At the AMSET (on r2SCAN's bands) level, KCuTe (P6_3/mmc, hexagonal) (light: sun, lifetime: 1, gap: HSE06, bands: semilocal) shows an electron mobility (μ_e) of the cell's absorber of 272.5 cm²/(V s) and a μ_h in the photovoltaic cell of 104.2 cm²/(V s).